layer of atomic H on the Mo/Si-terminated tetragonal MoSi2(110) surface, 9.3 H atoms/nm²; r2SCAN+rVV10 on rescaled rev-vdW-DF2 geometries (remark: the same calculation in rev-vdW-DF2 missed its lab check on pure metals; metastable, as a structure with two adatoms bonded lies lower); mean adsorption energy per adsorbed H atom w.r.t. ½ H2 in the gas phase, negative if exothermic -0.32 eV